Calculated properties

Formula	Space group	Case	Functional	Result	observed
europium(II) fluoride	P6$_3$mc, no. 186	-	DFT (r2SCAN)	mass per unit volume 6.59 g/cm³; energy above the convex hull of competing phases 89 meV per atom; cohesive energy E$_c$ 5.31 eV per atom	EuF2 (cubic, Fm-3m): density 6.5 g/cm³
PtAuPb	Cmcm, no. 63	-	DFT (r2SCAN)	mass per unit volume 16.14 g/cm³; cohesive energy E$_c$ 4.10 eV per atom; DOS at E$_F$ 0.40 per eV per atom	-
sodium sulphate	I$\bar{4}$2d, no. 122	-	DFT (PBE)	magnetization M 0.00 μB/atom	-
Li3V3O8	C2	no spin	DFT (r2SCAN)	mean atomic volume 9.8 Å³/atom	-
Ag$_3$PSe$_4$	I$\bar{4}$, no. 82	-	vdW-DF-cx	ΔE$_f$ 0.01 eV per atom	-
Na3NiO2N	Cmc21	-	DFT (r2SCAN)	ΔE$_f$ -0.85 eV per atom	-
PaO$_2$H	Fm$\bar{3}$m, no. 225	-	DFT (r2SCAN)	G 69 GPa; Young's modulus E 191 GPa	-
Nb$_3$Au	Pm$\bar{3}$n, no. 223	-	DFT (r2SCAN)	magnetization M 0.17 μB/atom	-